Crystal  Space group  Case  Theory  Remark  Result
galena (PbS)  Fm-3m  (110) surface, 10.4 Å film  MACE-MPA-0 (machine-learned potential)  -  surface formation energy 0.37 J/m2
Zr2TeSe3  -  sheet  DFT-HSE06  doubtful: the step to a band edge, which was taken from another method's bands, may not hold here  ionization potential (IP) 5.19 eV
trigonal Ga2AlAs2Sb(11-20)  P3m1  slab thickness = 6.3 Å  DFT-PBE  -  surface formation energy 0.56 J/m2
orthorhombic BaSnZr2O6  Pmm2  gold substituting for tin, substitution level 1/4  HSE06@PBE  -  computed largest spacing between adjacent energy levels near the Fermi level 2.218 eV; computed E_gap (HOMO-LUMO) 0.996 eV; total magnetization of the cell 1 Bohr magnetons; largest local magnetic moment (spin contribution) 0.239 Bohr magnetons